DFT results

r²SCAN+rVV10//rev-vdW-DF2 gives the reaction Ru(C6H6)(tmm)(g) + 11 O3(g) → Ru(s) + C6H6(g) + 4 CO2(g) + 11 O2(g) + 3 H2O(g) (tmm: trimethylenemethane) (remark: this method missed its lab check, putting depositions too far uphill) an electronic reaction energy of -44.23 eV, a reaction free energy with each gas at 1 bar (200 °C) of -48.87 eV, a reaction free energy with each gas at 1 bar (300 °C) of -49.88 eV and a reaction free energy with each gas at 1 bar (400 °C) of -50.86 eV.

RPBE on rescaled r²SCAN geometries gives a freestanding 1.29-nm-thick (100)-oriented thin film of nickel monoaluminide (NiAl) [Pm3̄m] (9 atomic layers, both faces Al-terminated, with 6.1 F atoms/nm² adsorbed in an ordered layer on the top face, 300 K, current along [010]) (remark: not checked against measurements) a ballistic conductance per width (Fermi level shifted by -0.2 eV) of 15.1 G₀/nm, a ballistic conductance per width (Fermi level shifted by -0.1 eV) of 15.0 G₀/nm, a ballistic conductance per width (Fermi level shifted by +0.1 eV) of 15.3 G₀/nm and a ballistic conductance per width (Fermi level shifted by +0.2 eV) of 13.9 G₀/nm.

PBE0-D3(BJ)//ωB97X-D3(BJ) predicts that gaseous WO(NMe2)⁻ (triplet, anion of: (dimethylamido)oxotungsten) (remark: the singlet is spin-contaminated, so the true gap is probably about twice this; a ground state's spin is unsure) has an electronic energy of the singlet relative to the triplet of 0.25 eV.

r²SCAN on r²SCAN+rVV10 geometries predicts that an unsupported 4-cation-layer slab model of the rutile (P42/mnm) SnO₂ (110) surface (2×1 cell, with 2 HCl taken up on each face per 43 Å² cell) (remark: not checked against measurements; sensitive to the arrangement of H) has a magnitude of the difference between its faces' vacuum levels of 0.00 eV.